Simulation summary

## Ni in place of one Mo atom in the top plane of the Mo(100) surface
rev-vdW-DF2 results
height of Ni relative to the top atomic plane of the clean surface: -0.21 angstrom
Ni displacement from the ideal lattice site: 0.30 angstrom
shortest Ni–Mo distance: 2.56 angstrom
Ni Bader charge: -0.46 e
maximum host-atom displacement Δr_max: 0.27 angstrom